Simulation summary

| crystal | space group | theory | result |
|---|---|---|---|
| CaBiF<sub>5</sub> | P2<sub>1</sub>/c | DFT (r2SCAN) | cell volume per atom 14.8 Å³ per atom |
| La<sub>2</sub>Rh<sub>3</sub>AuAs<sub>4</sub> | P-4m2 | DFT (r2SCAN) | unscreened Drude plasma energy 3.67 eV; unscreened plasma energy (minimum over polarisation directions) 2.71 eV; lowest plasmon frequency 15.08 eV; percentage of solar radiation absorbed by an opaque slab 48 %; daylight transmittance of a 10 nm film 34 %; width of the energy range where the principal components of Re ε differ in sign 0.00 eV |